First-principles data

Q: What does DFT (r2SCAN) give for Ir2W (space group Cmcm)?
A: The ħω_p is 5.41 eV, the root-mean-square Fermi velocity is 5.37 ×10⁵ m/s, the resistivity–mean free path product (ρλ) is 9.73 ×10⁻¹⁶ Ω m², the min. plasma freq. is 4.95 eV, the max. plasma freq. is 6.04 eV and the ρ × λ (best axis) is 7.80 ×10⁻¹⁶ Ω m².